Simulation summary

r²SCAN run on EuSi6(0 0 1) surface (Cmcm, No. 63), terminated by a half-occupied layer of Eu over Si finished: outward displacement of the outermost Eu atoms relative to the slab centre = -0.29 Å
r²SCAN+U+rVV10 run on CoC8O4F4·4H2O(1 -1 0) surface (P-1, No. 2), terminated by H over OH, a half-occupied layer of O, H and F finished: outward displacement of the outermost H atoms relative to the slab centre = 0.12 Å